DFT results

scattering in proportion to the density of states in r²SCAN with spin-orbit coupling run on FeSi-type RuSi (P213), temperature: 300, doping: 20 finished: thermopower at 300 K for electron doping of 10²⁰ cm⁻³ in the DOS scattering model = -376 μV K⁻¹, Seebeck coefficient at 300 K and a hole concentration of 10²⁰ cm⁻³ (scattering rate proportional to the DOS) = 205 μV K⁻¹
Boltzmann transport with scattering in proportion to the density of states (r²SCAN's bands fitted to HSE06's, with spin-orbit coupling) run on cubic NbPtAl (F-43m), temperature: 300, bands: hse06, doping: 20 finished: thermopower at 300 K for electron doping of 10²⁰ cm⁻³ in the DOS scattering model = -24 μV K⁻¹, Seebeck coefficient at 300 K and a hole concentration of 10²⁰ cm⁻³ (scattering rate proportional to the DOS) = 7 μV K⁻¹
scattering in proportion to the density of states in r²SCAN with spin-orbit coupling run on HfAl4C4 (P63mc), temperature: 300, doping: 20 finished: thermopower at 300 K for electron doping of 10²⁰ cm⁻³ in the DOS scattering model = -189 μV K⁻¹, Seebeck coefficient at 300 K and a hole concentration of 10²⁰ cm⁻³ (scattering rate proportional to the DOS) = 186 μV K⁻¹